{"compound": "amorphous HfO2 with 6.7 OH per nm²", "system": "reaction Hacac → acac* + H* (by O-H scission; Hacac = acetylacetone (enol)), 1.19 nm² cell, gas at 10 Pa", "method": "transition-state theory on HSE06-D3(BJ)//r²SCAN+rVV10", "remark": "r2SCAN+rVV10 missed its lab check on sticking probabilities; one patch of a glass that a learned potential made; with estimated vibrations", "log10 of the forward rate constant from the adsorbed state (s⁻¹) at 250 °C": 10.6}
{"compound": "amorphous SiO₂ with 4.1 OH per 100 Å² of surface", "system": "reaction O-H* + Hf(MeCp)2Me2 → O-Hf(MeCp)2Me* + CH4 (Hf(MeCp)2Me2 = dimethylbis(methylcyclopentadienyl)hafnium) at a full inhibitor layer of acetic acid (bound by AcOH + OH* → C2H3O2* + H2O; 3.4 per nm²), in-plane cell area 1.45 nm², pressure of the gas 10 Pa", "method": "transition-state theory on rev-vdW-DF2//r²SCAN+rVV10", "remark": "not checked against measurements; one patch of a glass that a learned potential made; the slab has a lower form; with estimated vibrations", "log10 of the forward rate constant from the adsorbed state (s⁻¹) at 250 °C": -2.5}
{"compound": "amorphous Al₂O₃ with 7.2 OH per 100 Å² of surface", "system": "reaction SiH3(nBu) → SiH2(nBu)* + H* (SiH3(nBu) = butylsilane), in-plane cell area 1.11 nm², pressure of the gas 10 Pa", "method": "transition-state theory on rev-vdW-DF2//r²SCAN+rVV10", "remark": "this method missed its lab check on sticking probabilities; includes a surface proton's move; one patch of a glass that a learned potential made; the slab has a lower form; with estimated vibrations", "log10 of the forward rate constant from the adsorbed state (s⁻¹) at 250 °C": 2.1}
{"compound": "bare Ru(0001)", "system": "reaction [C2H3O2]* + Ru(cymene)(chd) → [C2H3O2]Ru(cymene)* + chd (Ru(cymene)(chd) = (1,3-cyclohexadiene)(p-cymene)ruthenium) at a full inhibitor layer of acetic acid (bound by AcOH → C2H3O2* + ½ H2; 7.6 per nm²), less one molecule per cell,, 1.57 nm² cell, gas at 10 Pa", "method": "transition-state theory on optB88-vdW//r²SCAN+rVV10", "remark": "not checked against measurements; a spectator ligand has slipped on or left its metal; an unconfirmed saddle; with estimated vibrations", "log10 of the forward rate constant from the adsorbed state (s⁻¹) at 250 °C": -10.9}
{"compound": "β-Si₃N₄(0001) slab carrying 6.0 OH and 6.0 NH surface groups per nm²", "system": "reaction Hacac → acac* + H* (by O-H scission, opening one of the surface's Si-N bonds; Hacac = acetylacetone (enol)), in-plane cell area 1.50 nm², pressure of the gas 10 Pa", "method": "transition-state theory on optB88-vdW//r²SCAN+rVV10", "remark": "r2SCAN+rVV10 missed its lab check on sticking probabilities; the slab has a lower form; with estimated vibrations", "log10 of the forward rate constant from the adsorbed state (s⁻¹) at 250 °C": -7.1}
{"compound": "bare W(110) slab", "system": "reaction [CHO2]* + HfCl4 → Cl* + [CHO2]HfCl3* at a full inhibitor layer of HCOOH (bound by HCOOH → CHO2* + ½ H2; 7.4 per nm²), in-plane cell area 1.48 nm², pressure of the gas 10 Pa", "method": "transition-state theory on optB88-vdW//r²SCAN+rVV10", "remark": "not checked against measurements; from a constrained structure, not a true saddle; with estimated vibrations", "log10 of the forward rate constant from the adsorbed state (s⁻¹) at 250 °C": -8.1}
{"compound": "bare Cu(111) slab", "system": "reaction Hf(OtBu)4 → C16H35HfO4* + H* (by C-H scission; Hf(OtBu)4 = tetrakis(tert-butoxo)hafnium) at a full inhibitor layer of acetylacetone (enol) (bound by Hacac → C5H7O2* + ½ H2; 2.7 per nm²), less one molecule per cell,, in-plane cell area 1.48 nm², pressure of the gas 10 Pa", "method": "transition-state theory on optB88-vdW//r²SCAN+rVV10", "remark": "not checked against measurements; the inhibitors move aside, over an unknown barrier; with estimated vibrations", "log10 of the forward rate constant from the adsorbed state (s⁻¹) at 250 °C": -1.9}
{"compound": "Si0.5Ge0.5(100), with OH on each dimer's Si and H on its Ge, on alternate sides of the row", "system": "reaction Ge-H* + BuSH → Ge-SBu* + H2 (BuSH = butanethiol), in-plane cell area 1.22 nm², pressure of the gas 10 Pa", "method": "transition-state theory on HSE06-D3(BJ)//r²SCAN+rVV10", "remark": "r2SCAN+rVV10 missed its lab check on sticking probabilities; one random arrangement of the alloy; with estimated vibrations", "log10 of the forward rate constant from the adsorbed state (s⁻¹) at 250 °C": -4.0}